Calculated properties

HSE06 on r²SCAN geometries predicts that a Zn atom (bonded to 4 O at 1.94 to 2.04 Å) in amorphous GaZnO_x (Ga/Zn = 1/5) (quenched sample no. 4, free of defects) (remark: such values missed their lab check; a learned potential made the glass) has a quadrupole coupling C_Q of ⁶⁷Zn of 24.2 MHz.
rev-vdW-DF2 gives the reaction Si$_{3}$H$_{8}$* + F* → SiH$_{3}$SiH$_{2}$SiH$_{2}$* + HF* on Si-terminated tetragonal MoSi$_{2}$(112) precovered with 14.5 F per nm² (lateral cell area: 1.24 nm²) (remark: not checked against measurements; the surface itself rearranges; the layer rearranges into a lower form than its reference; an adsorbed state may be short-lived; the layer rearranges into a higher form than its reference, and a lower one may exist; the layer has a lower arrangement that the search missed; may include a further rebuilding of the surface) a reaction energy (each species adsorbed separately) of 1.18 eV.